| Compound | Symmetry | Case | Functional | Remark | Result |
|---|---|---|---|---|---|
| BiSbTe3 | P2/m, #10 | Au(Bi), chemically ordered alloy | DD-RSH-CAM | this charge state isn't settled | shortest Au–Te separation, defect charge -2 2.68 Å; Au displacement from the ideal lattice site, charge state -2 1.26 Å |
| Mg3CdTe4 | P-43m, #215 | Au(i), chemically ordered alloy | DD-RSH-CAM | - | shortest Au–Te separation, defect charge +1 2.73 Å |